Simulation summary

LDA predicts that the Ti-Ag compound Ti₂Ag₃ (P4/nmm) has a calculated VBM–CBM gap of 0.00 eV.